Calculated properties

compound; symmetry; case; method; shortest He-Ni distance [Å]; shortest He-Si distance [Å]; distance of He from the nearest ideal Ni site [Å]; length of He's hop [Å]
orthorhombic Ni₂Si; Pnma; interstitial helium (Heᵢ) diffusion, rate-limiting transition state for 3D diffusion, He with 3 Ni and 1 Si neighbors; r²SCAN; 1.67; 2.12; 1.37; 2.36